Calculated properties

gaseous ZrH3(SH), name: trihydrido(sulfanyl)zirconium by PBE0-D3(BJ)//ωB97X-D3(BJ) (remark: not checked against measurements) → vertical ionization energy 10.12 eV, adiabatic ionization energy (the cation is rearranged) 7.97 eV, vertical electron affinity 0.77 eV, adiabatic electron affinity 1.19 eV, anion vertical detachment energy 1.39 eV
gaseous CH2FCHF, name: 1,2-difluoroethyl radical by B2GP-PLYP-D3(BJ)//ωB97X-D3(BJ) (remark: not checked against measurements) → vertical ionization energy 9.50 eV, vertical electron affinity 0.22 eV, adiabatic electron affinity (the anion is in loosely held pieces) 2.14 eV, anion vertical detachment energy (the anion is in loosely held pieces) 4.24 eV
gaseous BEt3, name: triethylborane by B2GP-PLYP-D3(BJ)//ωB97X-D3(BJ) → vertical ionization energy 10.00 eV, adiabatic ionization energy 9.09 eV
gaseous Zn(vinyl)2, name: divinylzinc by r2SCAN-D4//ωB97X-D3(BJ) (remark: not checked against measurements) → vertical ionization energy 9.09 eV, adiabatic ionization energy 8.70 eV
gaseous SnCl2(NEtMe), name: dichloro(ethylmethylamido)tin by B2GP-PLYP-D3(BJ)//ωB97X-D3(BJ) (remark: not checked against measurements) → vertical ionization energy 8.85 eV, vertical electron affinity 2.48 eV, adiabatic electron affinity 3.08 eV, anion vertical detachment energy 3.70 eV
gaseous MoO2F2, name: difluorodioxomolybdenum by PBE0-D3(BJ)//ωB97X-D3(BJ) (remark: not checked against measurements) → vertical ionization energy 12.32 eV, adiabatic ionization energy 11.97 eV, vertical electron affinity 1.09 eV, adiabatic electron affinity 2.04 eV, anion vertical detachment energy 2.85 eV
gaseous SrBr2, name: strontium dibromide by PBE0-D3(BJ)//ωB97X-D3(BJ) (remark: not checked against measurements) → vertical ionization energy 9.33 eV, adiabatic ionization energy 8.59 eV, vertical electron affinity 1.05 eV, adiabatic electron affinity 1.23 eV, anion vertical detachment energy 1.35 eV
gaseous GeMe2F, name: fluorodimethylgermanium by CCSD(T)//ωB97X-D3(BJ) (remark: not checked against measurements) → vertical ionization energy 8.18 eV, adiabatic ionization energy 7.04 eV, vertical electron affinity 1.10 eV, adiabatic electron affinity 1.78 eV, anion vertical detachment energy 2.33 eV
gaseous SnMe3Ph, name: trimethyl(phenyl)tin by PBE0-D3(BJ)//ωB97X-D3(BJ) (remark: not checked against measurements) → vertical ionization energy 8.56 eV, adiabatic ionization energy 8.22 eV
gaseous C2F5Br, name: bromopentafluoroethane by PBE0-D3(BJ)//ωB97X-D3(BJ) → vertical ionization energy 11.65 eV, adiabatic ionization energy 11.18 eV
gaseous TiCpMe2, name: (cyclopentadienyl)dimethyltitanium by B2GP-PLYP-D3(BJ)//ωB97X-D3(BJ) (remark: not checked against measurements) → vertical ionization energy 6.75 eV, adiabatic ionization energy 6.50 eV, vertical electron affinity 0.15 eV, adiabatic electron affinity 0.49 eV, anion vertical detachment energy 0.67 eV
gaseous MoOI2, name: diiodooxomolybdenum by PBE0-D3(BJ)//ωB97X-D3(BJ) (remark: not checked against measurements) → vertical ionization energy 8.66 eV, adiabatic ionization energy 8.60 eV, adiabatic electron affinity 2.19 eV